{"formula": "MnWP2", "sg": "P63/mmc", "xc": "r2SCAN", "remark": "doubtful", "V/N [Å³ per atom]": 13.8}
{"formula": "ZrMo5", "sg": "Cmmm", "xc": "HSE06", "V/N [Å³ per atom]": 16.2}
{"formula": "Rh2RuAl4", "sg": "R3m", "xc": "PBEsol", "V/N [Å³ per atom]": 14.3}
{"formula": "BeCu4S5", "sg": "R3m", "case": "-1% biaxial strain in the (11-20) plane", "xc": "MACE-MPA-0 (machine-learned potential)", "V/N [Å³ per atom]": 17.1}
{"formula": "C15 LaFe2", "xc": "r2SCAN", "V/N [Å³ per atom]": 18.0}
{"formula": "Zn2Hg3S2Te3", "sg": "Cm", "xc": "PBEsol", "V/N [Å³ per atom]": 27.8}
{"formula": "CoPdNi4", "sg": "C2/m", "case": "-1.5% uniaxial strain along [100]", "xc": "PET-OMat-S (machine-learned potential)", "V/N [Å³ per atom]": 11.6}
{"formula": "NaAuTe2", "sg": "C2/m", "case": "+1% (001) biaxial strain", "xc": "r2SCAN", "V/N [Å³ per atom]": 32.0}